DFT results

CdIn₂GeAs₄ (I4̄2m, tetragonal), start: HSE06 | G0W0 from HSE06 with spin-orbit coupling | G0W0 class margin: 0.46 eV | E_inv (G0W0, negative for inverted bands): 0.46 eV